Calculated properties

According to r2SCAN with HSE06's shift, amorphous Sb56Te31Se13 (remark: a learned potential made the glass) has a refractive index at 1550 nm of 5.265.
According to r2SCAN with HSE06's shift, a-Se0.55Ge0.24Te0.21 (remark: a learned potential made the glass) has a refractive index at 1550 nm of 2.817.